crystal  space group  theory  remark  energy relative to the ordered R-3m structure [meV atom⁻¹]
CoFe  Fd-3m, No. 227  MACE-MPA-0 (machine-learned potential)  -  -0.293
CoCu  P4/mmm, No. 123  WC  doubtful: it includes the strain energy of another functional's geometry  38.47
MgAl  Fd-3m, No. 227  PET-OMAD-S (machine-learned potential)  -  1.709